[LAK] GdScO3 [Pnma], +3% biaxial strain in the (001) plane, other dimensions held: maximum local spin moment = 6.710 μ_B